First-principles data

r2SCAN on r2SCAN+rVV10 geometries gives an O atom (in C5H13O2Si; bonded to C and Si, and to Hf of the surface; one of 2 alike) of the adsorbed product of the step O-H* + Si(nPr)(OMe)3 → O-Si(nPr)(OMe)2* + MeOH on OH-terminated m-HfO2(-111) (terminal OH: 2.3 nm⁻², bridging OH: 2.3 nm⁻²) (coverage 0.76 per nm²) (remark: the product may have lower forms) a ground-state partial charge on O from Bader analysis of -1.37 e, a QTAIM charge of O in the presence of the core hole, including the hole's charge of -0.81 e, a Bader electron gain ΔN of the adsorbate in response to core ionization (overestimates the transferred charge) of 0.19 and a range of initial-state O 1s core-level shifts among like atoms (max − min) of 0.21 eV.
r2SCAN on r2SCAN+rVV10 geometries gives a surface O atom (bonded to H and 2 Zn; accepting an H bond from O; 0.2 Å above the adsorbate-free surface's top heavy atom) beside reacted EtSH (split into C2H5S (on Zn) and H (on O)) on hydroxylated (0001) surface of wurtzite ZnO with 5.6 bridging OH groups per nm² (coverage 0.92 per nm²) (remark: the slab has an unscreened polarization field; other products may be lower) a ground-state partial charge on O from Bader analysis of -1.28 e and a QTAIM charge of O in the presence of the core hole, including the hole's charge of -0.82 e.
r2SCAN on r2SCAN+rVV10 geometries gives a surface O atom (bonded to H and Si, and to Hf of the adsorbate; level with the adsorbate-free surface's top heavy atom) beside the adsorbed product of the step O-Hf(OEt)3* + H2O → O-Hf(OH)(OEt)2* + EtOH (earlier: Hf(OEt)4 monomer binds at O-H and loses OEt as EtOH) on α-cristobalite SiO2(101) with 4.9 single silanols per nm² (coverage 0.61 per nm²) (remark: the product may have lower forms) a ground-state partial charge on O from Bader analysis of -1.45 e and a QTAIM charge of O in the presence of the core hole, including the hole's charge of -0.86 e.
r2SCAN on r2SCAN+rVV10 geometries predicts that an O atom (in CO2; bonded to C, and to Si of the surface) of reacted CO2 (inserted into a surface Ge-Si bond) on Si0.5Ge0.5(100) surface with OH bound to the Si atom and H to the Ge atom of each dimer, on alternating sides of the row (coverage 0.82 per nm²) (remark: one random arrangement of the alloy; other products may be lower) has a ground-state partial charge on O from Bader analysis of -1.41 e, a QTAIM charge of O in the presence of the core hole, including the hole's charge of -0.82 e and a Bader electron gain ΔN of the adsorbate in response to core ionization (overestimates the transferred charge) of 0.41.
r2SCAN on r2SCAN+rVV10 geometries predicts that an O atom (in C2H4O; bonded to C, and to Si of the surface) of reacted MeCHO (inserted into a surface Si-Si bond) on OH/H-terminated Si(100)-(2×1) (one of each per dimer, all OH on the same side of the dimer row) (coverage 0.85 per nm²) (remark: other products may be lower) has a ground-state partial charge on O from Bader analysis of -1.40 e, a QTAIM charge of O in the presence of the core hole, including the hole's charge of -0.82 e and a Bader electron gain ΔN of the adsorbate in response to core ionization (overestimates the transferred charge) of 0.32.
r²SCAN predicts that N on As's site next to O on As's site in zinc-blende GaAs (F-43m) (charge +1, atom: O with 3 Ga at 2.01 to 2.02 Å, part of the defect) has a ground-state q_Bader(O) of -1.17 e.
r2SCAN on r2SCAN+rVV10 geometries gives an O atom (bonded to Mo) of intact adsorbed MoOCl4 on non-crystalline Al2O3 carrying 7.2 OH per nm² of surface (coverage 0.90 per nm²) (remark: one small patch, and a learned potential made the glass; the surface is metastable, as it has a lower form; less sure, as electrons probably drifted into a level that the hole pulls down) a QTAIM charge of O in the presence of the core hole, including the hole's charge of -0.46 e and a Bader electron gain ΔN of the adsorbate in response to core ionization (overestimates the transferred charge) of 0.27.
r2SCAN on r2SCAN+rVV10 geometries gives an O atom (in C13H17HfO; bonded to C and Hf; accepting an H bond from N) of the adsorbed product of the step N-H* + Hf(MeCp)2Me(OMe) → N-Hf(MeCp)2(OMe)* + CH4 on β-Si3N4(0001) with 6.0 NH2 and 6.0 NH per nm² (coverage 0.67 per nm²) (remark: the product may have lower forms) a ground-state partial charge on O from Bader analysis of -1.22 e, a QTAIM charge of O in the presence of the core hole, including the hole's charge of -0.72 e and a Bader electron gain ΔN of the adsorbate in response to core ionization (overestimates the transferred charge) of 0.13.
r2SCAN on r2SCAN+rVV10 geometries predicts that an O atom (in C3H8AlO2; bonded to C and Al, and to Ga of the surface) of the adsorbed product of the step O-AlMe(OiPr)* + H2O → O-Al(OH)(OiPr)* + CH4 (earlier: AlMe2(OiPr) monomer binds at O-H and loses Me as CH4) on amorphous InGaZnO4 with 6.9 OH per nm² (coverage 0.86 per nm²) (remark: one small patch, and a learned potential made the glass; the surface is metastable, as it has a lower form; the product may have lower forms) has a ground-state partial charge on O from Bader analysis of -1.32 e, a QTAIM charge of O in the presence of the core hole, including the hole's charge of -0.78 e and a Bader electron gain ΔN of the adsorbate in response to core ionization (overestimates the transferred charge) of 0.21.
r²SCAN gives Ga on Zr's site next to a vacancy of O in monoclinic ZrO2 (P21/c) (charge -1, on the O site with 3 Zr at 2.05 to 2.16 Å) a Bader charge of one O atom 2.3 Å from the defect center of -1.30 e, a Bader charge on a single O atom at 2.4 Å from the defect centre, the lower of 2 distinct values there of -1.34 e, a Bader charge of one O atom 2.4 Å from the defect center (higher value of the 2 types at that distance) of -1.27 e, a Bader charge of one Zr atom 2.5 Å from the defect center of 2.57 e, a Bader charge of one Zr atom 2.6 Å from the defect center of 2.57 e and a Bader charge of one O atom 2.7 Å from the defect center of -1.32 e.
r²SCAN predicts that interstitial H in Cu2O (Pn-3m) (charge +1) has a Bader charge of one O atom 3.1 Å from the defect center of -1.10 e, a Bader charge of one Cu atom 3.1 Å from the defect center of 0.56 e, a ⟨q_Bader⟩ over 2 Cu atoms at 3.2 Å from the defect centre of 0.55 e, a ⟨q_Bader⟩ over 2 Cu atoms at 3.5 Å from the defect centre of 0.56 e, a Bader charge of one Cu atom 3.9 Å from the defect center of 0.55 e and a Bader charge of one Cu atom 4.9 Å from the defect center of 0.55 e.
r²SCAN gives O trapped at a vacancy of C in WC (P-6m2) (O next to 6 W and 8 C) a q_Bader(O) of -1.24 e and an O Bader volume of 8.6 Å^3.
r²SCAN gives the vacancy-hydrogen pair (V_Hf–H_i) in HfZrO4 (Pc) (polar orthorhombic phase, Hf and Zr in alternate (001) planes, charge -1) a Bader charge of one O atom 2.9 Å from the defect center of -1.29 e, a Bader charge of one O atom 3.0 Å from the defect center of -1.26 e, a Bader charge of one Zr atom 3.0 Å from the defect center of 2.66 e, a Bader charge of one Zr atom 3.1 Å from the defect center of 2.66 e, a Bader charge of one Zr atom 3.2 Å from the defect center of 2.67 e and a Bader charge of one Zr atom 3.4 Å from the defect center of 2.66 e.
r²SCAN gives the vacancy-vacancy pair (V_O–V_Zr) in zircon (ZrSiO4) (charge -2, atom: O with 2 Si at 1.65 to 1.76 Å and 1 Zr at 2.35 Å, 4.2 Å from the defect) a ground-state q_Bader(O) of -1.62 e and a Bader charge difference Δq of O (defective minus pristine crystal) of -0.14 e.
r²SCAN gives the arsenic-nitrogen pair (As_Ge–N_O) in rutile GeO2 (P42/mnm) (charge 0) a ⟨q_Bader⟩ over 2 O atoms at 2.9 Å from the defect centre of -1.30 e, a ⟨q_Bader⟩ over 2 O atoms at 3.0 Å from the defect centre of -1.29 e, a ⟨q_Bader⟩ over 2 O atoms at 3.5 Å from the defect centre of -1.29 e, a Bader charge of one O atom 3.6 Å from the defect center of -1.30 e and a Bader charge of one Ge atom 3.6 Å from the defect center of 2.58 e.
r2SCAN on r2SCAN+rVV10 geometries predicts that a surface O atom (bonded to H and 2 Ga; 0.1 Å below the adsorbate-free surface's top heavy atom) beside reacted EtSH (split into C2H5S (on Ga) and H (on O)) on adsorbate-free β-Ga2O3(010) (coverage 0.73 per nm²) (remark: the surface is metastable, as it has a lower form; other products may be lower) has a ground-state partial charge on O from Bader analysis of -1.28 e and a QTAIM charge of O in the presence of the core hole, including the hole's charge of -0.79 e.
r²SCAN gives the nitrogen-vacancy pair (N_O–V_O) in bixbyite Y2O3 (charge -1, atom: O with 4 Y at 2.25 to 2.29 Å, 3.2 Å from the defect) (remark: leaves out electrons in basins with no nucleus) a ground-state q_Bader(O) of -1.46 e and a Bader charge difference Δq of O (defective minus pristine crystal) of 0.01 e.
r2SCAN on r2SCAN+rVV10 geometries gives a surface O atom (bonded to 2 La, and to Hf of the adsorbate; 0.3 Å below the adsorbate-free surface's top heavy atom) beside the adsorbed product of the step O-H* + Hf(NMe2)4 → O-Hf(NMe2)3* + HNMe2 on hydroxylated (0001) surface of hexagonal La2O3 with 10.0 OH groups per nm² (coverage 0.83 per nm²) (remark: one of several forms of this termination; the surface is metastable, as it has a lower form; the product may have lower forms) a ground-state partial charge on O from Bader analysis of -1.32 e.
r2SCAN on r2SCAN+rVV10 geometries gives an O atom (bonded to C) of gaseous acetone (isolated molecule) a ground-state partial charge on O from Bader analysis of -1.16 e and a QTAIM charge of O in the presence of the core hole, including the hole's charge of -0.64 e.
r²SCAN gives the silicon-oxygen pair (Si_In–O_i) in c-In2O3 (charge +1, on the In site with 6 O at 2.13 to 2.23 Å) a Bader charge of one O atom 0.9 Å from the defect center of -0.83 e, a Bader charge of one O atom 1.9 Å from the defect center of -1.42 e, a Bader charge of one O atom 2.0 Å from the defect center of -1.47 e, a Bader charge of one O atom 2.1 Å from the defect center of -0.71 e, a Bader charge of one O atom 2.2 Å from the defect center of -1.38 e and a Bader charge on a single O atom at 2.5 Å from the defect centre, the lower of 2 distinct values there of -1.47 e.
r2SCAN on r2SCAN+rVV10 geometries gives an O atom (in C3NiO3; bonded to C; O-C 1.17 Å; one of 2 alike) of reacted Ni(CO)4 (split into C3NiO3 (on Al and Ni) and CO (on Ni)) on bare NiAl(110) surface (coverage 1.08 per nm²) (remark: other products may be lower) a ground-state partial charge on O from Bader analysis of -1.14 e, a QTAIM charge of O in the presence of the core hole, including the hole's charge of -0.75 e and a Bader electron gain ΔN of the adsorbate in response to core ionization (overestimates the transferred charge) of 0.97.
r²SCAN gives Bi on Ti's site in anatase TiO2 (I41/amd) (charge +1) a ⟨q_Bader⟩ over 4 O atoms at 2.0 Å from the defect centre of -1.15 e, a ⟨q_Bader⟩ over 2 O atoms at 2.1 Å from the defect centre of -1.14 e, a ⟨q_Bader⟩ over 4 Ti atoms at 3.2 Å from the defect centre of 2.32 e, a ⟨q_Bader⟩ over 4 Ti atoms at 3.9 Å from the defect centre of 2.33 e, a Bader charge of one O atom 3.9 Å from the defect center of -1.16 e and a ⟨q_Bader⟩ over 2 O atoms at 4.8 Å from the defect centre of -1.16 e.
r²SCAN predicts that an O atom (bonded to 3 Hf at 2.05 to 2.25 Å; 2.8 Å from the defect's centre; 4.3 Å into the amorphous HfO2 from the electrode's outer plane) at N on O's site (2.0 Å into the amorphous HfO2 from the electrode's outer plane) in a stack of amorphous layers of HfO2 and SiO2 between TiN(001) contacts with 1.7 × 10¹⁴ cm⁻² of additional oxygen (remark: one small model of the interface) has a Bader partial charge q of oxygen (ground state) of -1.33 e and an occupancy gain of the atom carrying the core hole (states within about ±1 eV of E_F) of 0.00.
r2SCAN on r2SCAN+rVV10 geometries predicts that an O atom (bonded to H and C) of intact adsorbed EtCOOH on bare Ru(0001) surface (coverage 0.99 per nm²) has a ground-state partial charge on O from Bader analysis of -1.23 e, a QTAIM charge of O in the presence of the core hole, including the hole's charge of -0.79 e and a Bader electron gain ΔN of the adsorbate in response to core ionization (overestimates the transferred charge) of 0.63.
r²SCAN gives a hydrogen interstitial (H_i) in HfSiO4 (I41/amd) (charge +1, atom: O with 1 H at 1.00 Å, 1 Si at 1.71 Å and 2 Hf at 2.29 to 2.48 Å, 1.0 Å from the defect) a ground-state q_Bader(O) of -1.47 e and a Bader charge difference Δq of O (defective minus pristine crystal) of 0.01 e.
r2SCAN on r2SCAN+rVV10 geometries gives a surface O atom (bonded to 3 Ti; 0.1 Å below the adsorbate-free surface's top heavy atom) beside intact adsorbed MoCl5 on TiN(111), with a full layer of O in the places of the next N, and H on one O in three (coverage 1.08 per nm²) (remark: an idealized termination; may be in another magnetic state; a bond of the surface opens) a ground-state partial charge on O from Bader analysis of -1.19 e and a QTAIM charge of O in the presence of the core hole, including the hole's charge of -0.78 e.
r2SCAN on r2SCAN+rVV10 geometries predicts that an O atom (in ClMoO2; bonded to Mo, and to Pt of the surface) of the adsorbed product of the step MoO2Cl2 → MoO2Cl* + Cl* on bare Pt(111) surface (coverage 0.94 per nm²) (remark: the program warned about the relaxation's electronic state; the product may have lower forms) has a ground-state partial charge on O from Bader analysis of -0.82 e, a QTAIM charge of O in the presence of the core hole, including the hole's charge of -0.61 e and a Bader electron gain ΔN of the adsorbate in response to core ionization (overestimates the transferred charge) of 0.81.
r²SCAN predicts that phosphorus on the silicon site (P_Si) in sinoite (Si2N2O) (charge -1) has a Bader charge of one O atom 4.4 Å from the defect center of -1.65 e, a Bader charge of one N atom 5.0 Å from the defect center of -2.31 e and a Bader charge of one N atom 5.1 Å from the defect center of -2.31 e.
r2SCAN on r2SCAN+rVV10 geometries gives an O atom (in ClMoO2; bonded to Mo, and to 2 W of the surface) of the adsorbed product of the step MoO2Cl2 → MoO2Cl* + Cl* on bare W(110) surface (coverage 0.88 per nm²) (remark: the product may have lower forms) a ground-state partial charge on O from Bader analysis of -1.13 e, a QTAIM charge of O in the presence of the core hole, including the hole's charge of -0.77 e and a Bader electron gain ΔN of the adsorbate in response to core ionization (overestimates the transferred charge) of 0.77.